{"formula": "Cu3NbSe2Te2", "sg": "Cmm2", "xc": "r²SCAN", "E_form [eV atom⁻¹]": -0.5}
{"formula": "Sn2PtS6", "sg": "P-31m", "xc": "rev-vdW-DF2", "E_form [eV atom⁻¹]": -0.5}